NaBe13 (Fm-3c); r2SCAN+rVV10; magnetization M: 0.00 Bohr magnetons per atom
Rb4TeO5 (I4); r2SCANh; average volume per atom: 20.3 Å^3/atom
CePt4Al4 (P4/nmm); r2SCAN; magnetization M: 0.00 Bohr magnetons per atom
NaBaSb (P-62m); r2SCAN+rVV10; magnetization M: 0.00 Bohr magnetons per atom
NaTlMn2O8 (I-4); r2SCAN; ρ: 4.48 g/cc; atomization energy per atom: 4.02 eV/atom
LiGaSi2O6 (Cc); r2SCAN; ρ: 2.25 g/cc; atomization energy per atom: 5.69 eV/atom
Na2PtSe2 (C2/m); r2SCAN+rVV10; lowest zone-centre optical mode frequency: 77 cm^-1; highest Γ-point phonon frequency without LO–TO splitting: 235 cm^-1
Nb6Ni8Be15 (Fm-3m); r2SCAN; ρ: 6.37 g/cc; energy relative to competing phases: -62 meV/atom; atomization energy per atom: 4.98 eV/atom; density of states at the Fermi energy: 0.39 per eV per atom